Calculated properties

1. amorphous SiO$_{2}$ with 4.1×10¹⁴ OH/cm², reaction O-H* + HfCp2Cl2 → O-Hf(C5H5)2Cl* + HCl (HfCp2Cl2 = dichlorobis(cyclopentadienyl)hafnium) at a full inhibitor layer of acetic acid (bound by AcOH + OH* → C2H3O2* + H2O; 3.4 per nm²), less one molecule per cell,, 1.45 nm² cell: ωB97M-V//r2SCAN+rVV10 (remark: not checked against measurements; an unconfirmed saddle; one patch of a glass that a learned potential made; the slab has a lower form) ΔE‡ relative to the separated reactants 0.07 eV, reaction barrier from the adsorbed state 1.14 eV, inhibitor-induced shift in transition-state energy (inhibited minus uninhibited surface, each at its best site) 0.50 eV